a-Ga2O3, O atom (bonded to 3 Ga; 3.09 Å from the defect) at interstitial H (charge +1; as a hydroxyl; nearest metals Ga at 2.4 Å, Ga at 2.5 Å, Ga at 2.8 Å, Ga at 3.3 Å and Ga at 3.3 Å) | DFT (r2SCAN) (remark: such values missed their lab check; a learned potential made the glass; includes a lasting rearrangement of the glass) | ¹⁷O QCC (C_Q): 5.32 MHz | quadrupolar asymmetry: 0.29
low-density a-InGaZnO4 (ρ = 4.75 g/cm³), O atom (bonded to 1 In, 1 Ga and 1 Zn; 2.98 Å from the defect) at an O vacancy (charge 0; the missing O was bonded to 2 In and 1 Ga; nearest metals In at 1.5 Å, Ga at 1.9 Å, Zn at 3.0 Å, In at 3.1 Å and Ga at 3.4 Å) | HSE06 on r2SCAN geometries (remark: such values missed their lab check; a learned potential made the glass; includes a lasting rearrangement of the glass) | ¹⁷O QCC (C_Q): 5.24 MHz
amorphous In-Ga-Zn oxide (In:Ga:Zn = 1:3:2), O atom (bonded to 2 Ga and 1 Zn; 3.66 Å from the defect) at an O vacancy holding one H (charge +1; as H on metal; the missing O was bonded to 1 In and 2 Ga; nearest metals Ga at 1.9 Å, Ga at 1.9 Å, In at 2.7 Å, Zn at 3.4 Å and In at 3.5 Å) | DFT (r2SCAN) (remark: such values missed their lab check; a learned potential made the glass) | ¹⁷O QCC (C_Q): 5.53 MHz | quadrupolar asymmetry: 0.14
amorphous In-Zn oxide (In:Zn = 1:2), O atom (bonded to 2 In and 2 Zn at 1.96 to 2.26 Å), defect-free, quenched sample 2 | r2SCAN with semicore states (remark: such values missed their lab check; a learned potential made the glass) | ¹⁷O QCC (C_Q): -3.07 MHz
amorphous InZnO_x (In/Zn = 1/1), O atom (bonded to 2 In and 1 Zn; 2.66 Å from the defect) at interstitial H (charge -1; as a hydroxyl; nearest metals In at 2.6 Å, In at 2.6 Å, Zn at 2.7 Å, In at 2.7 Å and Zn at 2.7 Å) | DFT (r2SCAN) (remark: such values missed their lab check; a learned potential made the glass; the structure isn't a minimum in HSE06; it may ionize in a larger cell; metals trap two of the electrons, and in HSE06 such forms are almost never as stable as charge +1; includes a lasting rearrangement of the glass; the sign means little, as η is near 1) | ¹⁷O QCC (C_Q): 4.60 MHz | quadrupolar asymmetry: 0.91
a-In–Ga–Zn–O with cation ratio In:Ga:Zn = 2:1:1, O atom (of a hydroxyl; neighbours In at 2.20 Å (which has 5 O), Zn at 2.27 Å (4 O), In at 2.49 Å (6 O); H at 0.977 Å; 0.98 Å from the defect) at interstitial H (charge +1; as a hydroxyl; nearest metals Zn at 2.6 Å, In at 2.6 Å, In at 2.6 Å, Zn at 3.0 Å and Ga at 3.0 Å) | HSE06 on r2SCAN geometries (remark: such values missed their lab check; a learned potential made the glass; the sign means little, as η is near 1) | ¹⁷O QCC (C_Q): 5.86 MHz | quadrupolar asymmetry: 0.87
amorphous InZnO_x (In/Zn = 1/3), O atom (bonded to 3 Zn; to 4 Zn without the defect; 1.67 Å from the defect) at interstitial H (charge -1; as a hydroxyl; nearest metals Zn at 2.3 Å, Zn at 2.4 Å, Zn at 2.5 Å, Zn at 2.7 Å and Zn at 2.9 Å) | DFT (r2SCAN) (remark: such values missed their lab check; a learned potential made the glass; it may ionize in a larger cell; metals trap two of the electrons, and in HSE06 such forms are almost never as stable as charge +1; includes a lasting rearrangement of the glass) | ¹⁷O QCC (C_Q): 2.31 MHz | quadrupolar asymmetry: 0.80
amorphous InGaO_x (In/Ga = 3/1), O atom (bonded to 4 In at 2.17 to 2.25 Å), quenched, defect-free, sample ID 4 | DFT (r2SCAN) (remark: such values missed their lab check; a learned potential made the glass) | ¹⁷O QCC (C_Q): 2.18 MHz | quadrupolar asymmetry: 0.89
amorphous In-Ga-Zn oxide (In:Ga:Zn = 1:3:6), O atom (bonded to 4 Zn; 2.96 Å from the defect) at an O vacancy (charge +2; the missing O was bonded to 4 Zn; nearest metals Zn at 2.2 Å, Zn at 2.3 Å, Zn at 2.5 Å, Zn at 2.6 Å and Zn at 2.7 Å) | LAK on r2SCAN geometries (remark: such values missed their lab check; a learned potential made the glass) | ¹⁷O QCC (C_Q): 3.26 MHz
amorphous In-Zn oxide (In:Zn = 5:1), O atom (bonded to 3 In; 2.01 Å from the defect) at interstitial H (charge +1; as a hydroxyl; nearest metals In at 2.4 Å, In at 2.5 Å, In at 2.6 Å, In at 2.8 Å and In at 3.3 Å) | LAK on r2SCAN geometries (remark: such values missed their lab check; a learned potential made the glass) | ¹⁷O QCC (C_Q): -1.92 MHz
amorphous GaZnO_x (Ga/Zn = 2/1), O atom (bonded to 3 Ga; 3.11 Å from the defect) at an O vacancy (charge +2; the missing O was bonded to 1 Ga and 2 Zn; nearest metals Ga at 1.9 Å, Zn at 2.9 Å, Ga at 2.9 Å, Zn at 3.0 Å and Zn at 3.1 Å) | HSE06 on r2SCAN geometries (remark: such values missed their lab check; a learned potential made the glass; the sign means little, as η is near 1) | ¹⁷O QCC (C_Q): 4.61 MHz
a-In–Ga–Zn–O with cation ratio In:Ga:Zn = 4:2:3, O atom (bonded to 3 In and 1 Zn; to 2 In and 1 Zn without the defect; 3.58 Å from the defect) at interstitial H (charge -1; as a hydroxyl; nearest metals Zn at 2.5 Å, Zn at 2.5 Å, In at 2.6 Å, In at 2.9 Å and In at 3.0 Å) | LAK on r2SCAN geometries (remark: such values missed their lab check; a learned potential made the glass; it may ionize in a larger cell; metals trap two of the electrons, and in HSE06 such forms are almost never as stable as charge +1) | ¹⁷O QCC (C_Q): 2.32 MHz
a-In–Ga–Zn–O with cation ratio In:Ga:Zn = 10:1:1, O atom (bonded to 2 In and 1 Ga at 1.87 to 2.22 Å), quenched, defect-free, sample ID 1 | LAK on r2SCAN geometries (remark: such values missed their lab check; a learned potential made the glass) | ¹⁷O QCC (C_Q): 6.18 MHz
amorphous InZnO_x (In/Zn = 2/1), O atom (bonded to 3 In and 1 Zn; 2.90 Å from the defect) at interstitial H (charge -1; as H on metal; nearest metals In at 1.9 Å, In at 1.9 Å, In at 3.0 Å, In at 3.1 Å and In at 3.4 Å) | LAK on r2SCAN geometries (remark: such values missed their lab check; a learned potential made the glass; the structure isn't a minimum in HSE06; usually not the lowest form at this charge) | ¹⁷O QCC (C_Q): -0.95 MHz
amorphous InGaO_x (In/Ga = 1/1), O atom (bonded to 3 In and 1 Ga; 2.73 Å from the defect) at an O vacancy (charge 0; the missing O was bonded to 1 In and 2 Ga; nearest metals Ga at 1.4 Å, Ga at 1.6 Å, In at 2.6 Å, In at 3.8 Å and In at 3.9 Å) | HSE06 on r2SCAN geometries (remark: such values missed their lab check; a learned potential made the glass) | ¹⁷O QCC (C_Q): 1.60 MHz
amorphous InGaO_x (In/Ga = 2/1), O atom (bonded to 3 In and 1 Ga; 3.83 Å from the defect) at interstitial H (charge -1; as H on metal; nearest metals Ga at 1.8 Å, In at 1.8 Å, In at 2.9 Å, Ga at 3.0 Å and Ga at 3.3 Å) | LAK on r2SCAN geometries (remark: such values missed their lab check; a learned potential made the glass; usually not the lowest form at this charge) | ¹⁷O QCC (C_Q): -1.35 MHz
a-In–Ga–Zn–O with cation ratio In:Ga:Zn = 2:1:2, O atom (bonded to 2 In, 1 Ga and 1 Zn; 3.92 Å from the defect) at an O vacancy (charge 0; the missing O was bonded to 3 In and 1 Ga; nearest metals Ga at 1.8 Å, In at 2.0 Å, In at 2.4 Å, In at 2.5 Å and Ga at 3.5 Å) | HSE06 on r2SCAN geometries (remark: such values missed their lab check; a learned potential made the glass; the sign means little, as η is near 1) | ¹⁷O QCC (C_Q): -0.97 MHz
a-In–Ga–Zn–O with cation ratio In:Ga:Zn = 4:1:1, O atom (bonded to 3 In at 2.09 to 2.16 Å), quenched, defect-free, sample ID 1 | r2SCAN with semicore states (remark: such values missed their lab check; a learned potential made the glass) | ¹⁷O QCC (C_Q): 2.69 MHz